{"formula": "TiRh6B3", "sg": "P63mc", "xc": "DFT (PBEsol)", "magnetization M [μB per atom]": 0.00}
{"formula": "Lu2Mg17", "sg": "No. 166", "xc": "r2SCAN meta-GGA", "magnetization M [μB per atom]": 0.00}
{"formula": "Fe5Pt3", "sg": "No. 65", "xc": "r2SCAN meta-GGA", "magnetization M [μB per atom]": 2.06}
{"formula": "Fe3O4", "sg": "No. 15", "xc": "r2SCAN+U", "magnetization M [μB per atom]": 0.86, "expt.": "Fe3O4 (cubic, Fd-3m): saturation moment per atom = 0.571 μB"}